Q: What does r2SCAN meta-GGA give for La2ScPt4Al3 (space group P-4m2, tetragonal)?
A: The Pt 5d PDOS per atom integrated over occupied states is 9.0, the band center ε_5d − EF of occupied Pt states is -3.79 eV, the Al 3p PDOS per atom integrated over occupied states is 2.2 and the band center ε_3p − EF of occupied Al states is -3.03 eV.

Q: What does r2SCAN meta-GGA give for Y5Sc5Sn6 (space group Amm2)?
A: The Sn 5p PDOS per atom integrated over occupied states is 3.3 and the band center ε_5p − EF of occupied Sn states is -2.26 eV.